## tetragonal (P42/nmc) ZrO2 with uncompensated vacancies on 3.12% of the O sites, stress-free, Zr32O62 cell
r2SCAN+rVV10 results
effective coordination number of Zr: 6.5
mean bond length of Zr: 2.156 Å
effective coordination number of O: 3.4
mean bond length of O: 2.155 Å